MEAM (force field) run on Ni3Pd [No. 65], uniaxial strain ∥ [001]: +0.5% finished: E_strained − E_unstrained = 0.193 meV atom⁻¹, uniaxial tensile stress (negative in compression) = 1.008 GPa
MACE-MPA-0 (machine-learned potential) run on ordered PbHf0.5Ti0.5O3 [No. 99] finished: atomic volume = 14 Å3/atom
PBE+D3(BJ) run on BiSbTe3 [No. 12] (remark: doubtful) finished: near-Fermi-level density of states (DOS, window half-width ≈ 0.2 eV) = 0.040 states/eV per atom
LDA run on NbZrSr2O6 [No. 123] (remark: doubtful: it includes the strain energy of another functional's geometry) finished: enthalpy of formation = -3.4 eV atom⁻¹
PBEsol+U run on Ti2AgLaO6 [No. 123], under biaxial strain of +3.6% in the (001) plane, other dimensions fixed (remark: doubtful) finished: CBM effective mass = 0.75 m₀
PBE run on SnPbO2, two-dimensional structure finished: directionally averaged hole effective mass (harmonic mean) = 3.790 m₀
GFN1-xTB (tight binding) run on ordered Sn0.25Si0.75C [No. 38], uniaxially strained by +4.5% along [001], zero transverse strain finished: calculated lowest direct bandgap = 1.939 eV
r²SCAN run on In6P5As [No. 21], (001) biaxial strain, ε = +2.4% finished: CBM effective mass = 0.05 m₀